m-HfO2, Co_i defect, total magnetization (μB): 2 for q = +3, 1 for q = +2
functional: HSE06
remark: the host also self-traps holes; such energies were too low in their lab check
classical (Franck-Condon) emission energy for radiative hole capture at charge +2: 0.18 eV
vertical hole photoionization energy of the defect in charge state +3: 1.92 eV